First-principles data

ωB97M-V//PBE0-D3(BJ) predicts that the gas-phase reaction InMe2Br → InMeBr + Me (remark: not checked against measurements) has a bond dissociation enthalpy at 298 K of 264.0 kJ/mol, a Gibbs energy of reaction at 298 K and 1 bar of 218 kJ/mol, a Gibbs energy of reaction at 500 K and 1 bar of 184 kJ/mol and a Gibbs energy of reaction at 700 K and 1 bar of 151 kJ/mol.
ωB97M(2)//PBE0-D3(BJ) predicts that the gas-phase reaction SiFCl3 → SiCl3 + F has a bond dissociation enthalpy at 298 K of 642.0 kJ/mol.
r2SCAN-D4//PBE0-D3(BJ) gives the gas-phase reaction Ga(guan) → Ga + guan (guan: N,N'-diisopropyl-2-dimethylamidoguanidinato) (remark: not checked against measurements) a bond dissociation enthalpy at 298 K of 350.4 kJ/mol.
PBE0-D3(BJ) gives the gas-phase reaction Ta(nPr)F4 → TaF4 + nPr a bond dissociation enthalpy at 298 K of 268.9 kJ/mol and a reaction entropy at 298 K and 1 bar of 185 J/(mol K).
ωB97M-V//PBE0-D3(BJ) gives the gas-phase reaction Ga(thd)3 → Ga(thd)2 + thd (thd: 2,2,6,6-tetramethyl-3,5-heptanedionato) (remark: not checked against measurements) a bond dissociation enthalpy at 298 K of 445.3 kJ/mol, a Gibbs energy of reaction at 298 K and 1 bar of 373 kJ/mol, a Gibbs energy of reaction at 500 K and 1 bar of 321 kJ/mol and a Gibbs energy of reaction at 700 K and 1 bar of 270 kJ/mol.
ωB97M-V//PBE0-D3(BJ) gives the gas-phase reaction TaF5(NMe3) → TaF5 + NMe3 (remark: not checked against measurements) a bond dissociation enthalpy at 298 K of 140.1 kJ/mol, a Gibbs energy of reaction at 298 K and 1 bar of 94 kJ/mol, a Gibbs energy of reaction at 500 K and 1 bar of 62 kJ/mol and a Gibbs energy of reaction at 700 K and 1 bar of 31 kJ/mol.
ωB97M(2)//PBE0-D3(BJ) gives the gas-phase reaction Sb(NMe2)3 → Sb(NMe2)2 + NMe2 (remark: not checked against measurements) a bond dissociation enthalpy at 298 K of 240.2 kJ/mol.
ωB97M(2)//PBE0-D3(BJ) gives the gas-phase reaction Zr(NMe2)3(OH) → Zr(NMe2)3 + OH (remark: not checked against measurements) a bond dissociation enthalpy at 298 K of 532.6 kJ/mol.
ωB97M(2)//PBE0-D3(BJ) gives the gas-phase reaction SiCl3(OCH2CF3) → SiCl3 + OCH2CF3 (remark: not checked against measurements) a bond dissociation enthalpy at 298 K of 493.3 kJ/mol.
r2SCAN-D4//PBE0-D3(BJ) predicts that the gas-phase reaction SnHCl3 → SnHCl2 + Cl has a bond dissociation enthalpy at 298 K of 358.3 kJ/mol.
r2SCAN-D4//PBE0-D3(BJ) predicts that the gas-phase reaction Zn(vinyl)Cl → ZnCl + vinyl (remark: not checked against measurements) has a bond dissociation enthalpy at 298 K of 319.1 kJ/mol.
r2SCAN-D4//PBE0-D3(BJ) predicts that the gas-phase reaction BiH2(SiH3) → BiH2 + SiH3 (remark: not checked against measurements) has a bond dissociation enthalpy at 298 K of 203.5 kJ/mol.
ωB97M(2)//PBE0-D3(BJ) predicts that the gas-phase reaction Ca(OtBu)2 → Ca(OtBu) + OtBu (remark: not checked against measurements) has a bond dissociation enthalpy at 298 K of 399.7 kJ/mol.
PBE0-D3(BJ) predicts that the gas-phase reaction Ti(NHEt)(NMe2)3 → Ti(NMe2)3 + NHEt (remark: not checked against measurements) has a bond dissociation enthalpy at 298 K of 337.2 kJ/mol and a reaction entropy at 298 K and 1 bar of 177 J/(mol K).
r2SCAN-D4//PBE0-D3(BJ) gives the gas-phase reaction Si(NMe2)(OMe)3 → Si(OMe)3 + NMe2 (remark: not checked against measurements) a bond dissociation enthalpy at 298 K of 390.0 kJ/mol.
ωB97M-V//PBE0-D3(BJ) gives the gas-phase reaction SiH2Et2 → SiHEt2 + H a bond dissociation enthalpy at 298 K of 394.7 kJ/mol, a Gibbs energy of reaction at 298 K and 1 bar of 358 kJ/mol, a Gibbs energy of reaction at 500 K and 1 bar of 332 kJ/mol and a Gibbs energy of reaction at 700 K and 1 bar of 305 kJ/mol.